Crystal & Functional & Shortest interatomic distance across the interface [angstrom] & Interfacial dipole energy [eV] \\
\hline
NbTe$_{4}$ (100) on AgScO$_{2}$ (11-20) & r²SCAN+rVV10 & 2.29 & 0.81 \\